r2SCAN+rVV10 gives a top Zr atom (originally bonded to 6 F) carrying 4 OiPr (the surface has 4 F fewer) on ZrF4 (β polymorph), (100) surface (1.54 nm² cell) (remark: a state may be metastable) a q_Bader(Zr) of 2.67 e, a total ligand charge from Bader analysis of -2.29 e, a displacement of the Zr atom toward the vacuum of 1.74 Å, a minimum Zr-surface bond length of 2.23 Å and a CN of Zr to the surface (remaining bonds, excluding ligands) of 2.